Computed values

* BaAlInPo4 in I222: hybrid DFT (HSE06) 50th-percentile optical transition energy 4.250 eV
* NbAl4 in I4/m: PET-MAD-S 1.6 (machine-learned potential) (remark: doubtful: the cell is unstable against strain in DFT) incompressibility 101 GPa
* C14H16Cl2N2O6 in P-1, -2.4% (100) biaxial strain: HSE06+D3(BJ) computed band gap 2.48 eV
* Zn2GeSiN4 in I-42m: TASK directional harmonic mean hole mass ⟨1/mh*⟩⁻¹ 1.170 m_0